Calculated properties

[binary-encounter-Bethe (BEB) theory on G0W0 levels//ωB97X-D3(BJ)] gaseous Ru(EtCp)(CO)2, name: dicarbonyl(ethylcyclopentadienyl)ruthenium (remark: not checked against measurements): maximum of the total ionization cross section σ_ion(E) for electron collisions = 29.9 Å², electron energy E_max at peak ionization cross section = 77 eV
[binary-encounter-Bethe (BEB) theory on Hartree-Fock orbitals with an ωB97M-V threshold] gaseous Mg(OMe), name: methoxomagnesium (remark: this method missed its lab check): maximum of the total ionization cross section σ_ion(E) for electron collisions = 7.70 Å²
[binary-encounter-Bethe (BEB) theory on Hartree-Fock orbitals with an ωB97M-V threshold] gaseous SnCp2, name: bis(cyclopentadienyl)tin (remark: this method missed its lab check): maximum of the total ionization cross section σ_ion(E) for electron collisions = 26.4 Å²
[binary-encounter-Bethe (BEB) theory on G0W0 levels//ωB97X-D3(BJ)] gaseous LaOCl, name: chlorooxolanthanum (remark: not checked against measurements): maximum of the total ionization cross section σ_ion(E) for electron collisions = 12.2 Å², electron energy E_max at peak ionization cross section = 68 eV
[binary-encounter-Bethe (BEB) theory on G0W0 levels//ωB97X-D3(BJ)] gaseous WOCl4(PMe3), name: tetrachlorooxo(trimethylphosphine)tungsten (remark: not checked against measurements): maximum of the total ionization cross section σ_ion(E) for electron collisions = 33.5 Å², electron energy E_max at peak ionization cross section = 70 eV
[binary-encounter-Bethe (BEB) theory on Hartree-Fock orbitals with an ωB97M-V threshold] gaseous VBr, name: vanadium monobromide (remark: not checked against measurements; its ionization threshold is unsure): maximum of the total ionization cross section σ_ion(E) for electron collisions = 10.0 Å²
[binary-encounter-Bethe (BEB) theory on G0W0 levels//ωB97X-D3(BJ)] gaseous Mg(NH2), name: amidomagnesium (remark: this method missed its lab check): maximum of the total ionization cross section σ_ion(E) for electron collisions = 6.73 Å²
[binary-encounter-Bethe (BEB) theory on Hartree-Fock orbitals with an ωB97M-V threshold] gaseous Si(NMe2)3(OH), name: tris(dimethylamino)(hydroxy)silane (remark: this method missed its lab check): maximum of the total ionization cross section σ_ion(E) for electron collisions = 27.2 Å²
[binary-encounter-Bethe (BEB) theory on G0W0 levels//ωB97X-D3(BJ)] gaseous CpH, name: cyclopentadiene (remark: this method missed its lab check): maximum of the total ionization cross section σ_ion(E) for electron collisions = 12.4 Å²
[binary-encounter-Bethe (BEB) theory on Hartree-Fock orbitals with an ωB97M-V threshold] gaseous SiPh(OMe)3, name: trimethoxy(phenyl)silane (remark: this method missed its lab check): maximum of the total ionization cross section σ_ion(E) for electron collisions = 27.0 Å²
[binary-encounter-Bethe (BEB) theory on G0W0 levels//ωB97X-D3(BJ)] gaseous RuHF, name: fluorohydridoruthenium (remark: not checked against measurements; a ground state's spin is unsure): maximum of the total ionization cross section σ_ion(E) for electron collisions = 7.23 Å², electron energy E_max at peak ionization cross section = 86 eV
[binary-encounter-Bethe (BEB) theory on G0W0 levels//ωB97X-D3(BJ)] gaseous GeMe2Br, name: bromodimethylgermanium (remark: this method missed its lab check): maximum of the total ionization cross section σ_ion(E) for electron collisions = 14.8 Å²